Calculations on wurtzite GaN with Ca on 18.8% of the cation sites and compensating vacancies on 6.25% of the N sites (stress-free, one quasi-random Ga39Ca9N45 cell) with GGA-PBEsol (remark: the same calculation in r2SCAN+rVV10 missed its lab check; the gap is narrow, which makes responses unsure) yield an optical permittivity perpendicular to c of 6.87 and an optical permittivity along c of 6.98.

Calculations on wurtzite ZnO with Cd on 8.33% of the cation sites ((0001) film at 0% biaxial strain, one quasi-random Zn44Cd4O48 cell) with GGA-PBEsol (remark: the same calculation in r2SCAN+rVV10 missed its lab check; the gap is narrow, which makes responses unsure) yield an optical permittivity perpendicular to c of 5.68 and an optical permittivity along c of 5.68.

Calculations on Mg/Sn co-substituted wurtzite GaN with cation-site fractions of 12.5% Mg and 12.5% Sn (relaxed lattice parameters and positions (zero stress), one Ga₃₆Mg₆Sn₆N₄₈ SQS, no configurational averaging) with LDA (remark: the same calculation in r2SCAN+rVV10 missed its lab check) yield an optical permittivity perpendicular to c of 6.03 and an optical permittivity along c of 6.31.